[ωB97X-D3(BJ)] the gas-phase ligand exchange TiH3F + SiH4 → TiH4 + SiH3F: internuclear separation of the reacting Ti–F bond in the first reactant = 1.74 angstrom, MBO(Ti–F) for the reacting bond in the first reactant = 1.00, Hirshfeld charge q_Ti in reactant 1 = 0.62 e, length of the reacting Si–H bond in the second reactant = 1.48 angstrom, Mayer bond order of the second reactant's reacting silicon–hydrogen bond = 0.96, q_Hirshfeld(Si) in reactant 2 = 0.29 e